Computed values

| Formula | Symmetry | System | Method | Remark | Result |
|---|---|---|---|---|---|
| C2H3KS3 | P21/c, no. 14 | electrons as charge carriers | HSE06 with spin–orbit coupling | - | absolute Seebeck coefficient S(T = 600 K) at doping level N = 1e+18 cm⁻³ -746 μV/K; absolute Seebeck coefficient S(T = 600 K) at doping level N = 1e+19 cm⁻³ -547 μV/K; absolute Seebeck coefficient S(T = 600 K) at doping level N = 1e+20 cm⁻³ -349 μV/K; absolute Seebeck coefficient S(T = 600 K) at doping level N = 1e+21 cm⁻³ -146 μV/K |
| silver periodate | I41/a, no. 88 | hole carriers | r2SCAN with spin–orbit coupling | The undoped crystal's own electrons and holes change the coefficient by 10 μV/K or more up to 10¹⁸ per cm³ at 300 K, up to 10²⁰ at 600 K and up to 10²¹ at 900 K, and the second set's often at heavier doping and lower temperature too. Those values, of which some even have their sign reversed, hang on the gap, and on giving electrons and holes the same relaxation time. r2SCAN usually makes a gap too narrow. HSE06 gives these bands a gap of 1.62 eV; The holes are so heavy that they may hop rather than move in bands, which the calculation assumes | absolute Seebeck coefficient S(T = 600 K) at doping level N = 1e+18 cm⁻³ -294 μV/K; absolute Seebeck coefficient S(T = 600 K) at doping level N = 1e+19 cm⁻³ -181 μV/K; absolute Seebeck coefficient S(T = 600 K) at doping level N = 1e+20 cm⁻³ 372 μV/K; absolute Seebeck coefficient S(T = 600 K) at doping level N = 1e+21 cm⁻³ 220 μV/K |
| Ag2ZnAlF7 weberite | - | electrons as charge carriers | r2SCAN with spin–orbit coupling | - | absolute Seebeck coefficient S(T = 600 K) at doping level N = 1e+18 cm⁻³ -504 μV/K; absolute Seebeck coefficient S(T = 600 K) at doping level N = 1e+19 cm⁻³ -308 μV/K; absolute Seebeck coefficient S(T = 600 K) at doping level N = 1e+20 cm⁻³ -131 μV/K |
| bismuth indate | R3c, no. 161 | hole carriers | HSE06 with spin–orbit coupling | - | absolute Seebeck coefficient S(T = 600 K) at doping level N = 1e+18 cm⁻³ 826 μV/K; absolute Seebeck coefficient S(T = 600 K) at doping level N = 1e+19 cm⁻³ 627 μV/K; absolute Seebeck coefficient S(T = 600 K) at doping level N = 1e+20 cm⁻³ 429 μV/K; absolute Seebeck coefficient S(T = 600 K) at doping level N = 1e+21 cm⁻³ 231 μV/K |